Calculated properties

crystal	space group	case	theory	remark	result
amorphous InGaZnO_x (In/Ga/Zn molar ratio 1/3/2)	-	O vacancy holding one H (charge 0; as H on metal; the missing O was bonded to 1 In, 1 Ga and 2 Zn; nearest metals Ga at 1.6 Å, Zn at 1.9 Å, In at 2.6 Å, Zn at 2.6 Å and Zn at 3.6 Å)	LAK on r2SCAN geometries	not checked against measurements; a learned potential made the glass; it may ionize in a larger cell; this form is never the stable one in HSE06	standard deviation of the full EPR spectrum due to In, Ga and H hyperfine splittings 186.2 mT; second-moment width √M_2 of the full In, Ga and H ESR hyperfine envelope omitting the nucleus with the largest share of M_2 4.9 mT; normalized participation ratio of the spin density (~170-atom cell) 0.043
the gas-phase ligand exchange MoBr4 + Si2H6 → MoHBr3 + SiH3SiH2Br	-	-	transition-state theory with Eckart tunneling on ωB97M-V//ωB97X-D3(BJ)	not checked against measurements	log10 P_rxn (per collision, T = 100 °C, high-pressure limit) -17.7; log10 P_rxn (per collision, T = 200 °C, high-pressure limit) -14.9; log10 P_rxn (per collision, T = 300 °C, high-pressure limit) -13.1; log10 P_rxn (per collision, T = 400 °C, high-pressure limit) -11.8
HfF4 (100)	-	reaction Hf(hfac)* + F* + Hhfac(g) → Hf(hfac)2* + HF(g) at a top Hf atom (originally bonded to 6 F), cell area 1.52 nm²	HSE06-D3(BJ)//r2SCAN+rVV10	not checked against measurements; a state may be metastable; crowded by its periodic images	reaction energy of the ligand's uptake 0.13 eV
wurtzite-phase GaN (0001) layer between two grounded O-terminated IrO2 (101) contacts	-	d = 8 cation planes, rutile IrO2 strained to be commensurate with the film, one domain	LDA on r2SCAN+rVV10 geometries	the same calculation in HSE06 missed its lab check; the electrode is strained by up to 5.6%; an interface reacted; in GaN, electron barriers came out too high and hole barriers too low	electron Schottky barrier height with polarization pointing away from the interface 0.56 eV; electron Schottky barrier height with polarization pointing toward the interface 1.15 eV; E_F − E_V at the interface that the polarisation points away from 1.41 eV; E_F − E_V at the interface that the polarisation points towards 0.82 eV
dimerized Si(100) (2×1) fully covered by OH/H pairs, one per dimer, with the OH groups in line along one side of the row	-	surface O atom (bonded to 2 Si; accepting an H bond from O; 0.9 Å below the adsorbate-free surface's top heavy atom) beside reacted XeF2 (split into Xe (with no bond to the surface) and 2 × F (on Si)), θ = 0.85 nm⁻²	PBEsol ΔSCF on r2SCAN+rVV10 geometries	its lab check passed, but had no case like this; other products may be lower	O 1s XPS binding energy referred to the vacuum level of the surface before adsorption and calibrated to a single measured peak 535.96 eV
FeSi-type RuSi	P213	interstitial Mo	r2SCAN with HSE06 band edges + a hydrogenic model with r2SCAN's band mass	an unsure finite-size correction; a lower state may be missing; spin-orbit coupling matters here, and is left out; less sure for a partly filled d or f shell; a level near a band edge may be too shallow; this method missed its lab check	charge-state transition level (+2/+1) referenced to the VBM 0.70 eV; charge-state transition level (+2/+1) under the CBM 0.05 eV; charge-state transition level (+1/0) referenced to the VBM 0.73 eV; charge-state transition level (+1/0) under the CBM 0.01 eV
gaseous ZrClBr	-	name: bromochlorozirconium	B2GP-PLYP-D3(BJ)//ωB97X-D3(BJ)	the singlet is spin-contaminated, so the true gap is probably about twice this	singlet–triplet splitting ΔE_ST (singlet minus triplet, no ZPE) 0.15 eV
a-Ga-Zn-O (cation ratio Ga:Zn = 1:1)	-	O atom (bonded to 1 Ga and 3 Zn at 1.94 to 2.05 Å), undefected host, quenched structure no. 1	r2SCAN with semicore states	such values missed their lab check; a learned potential made the glass; the sign means little, as η is near 1	C_Q (e²qQ/h) of ¹⁷O -1.88 MHz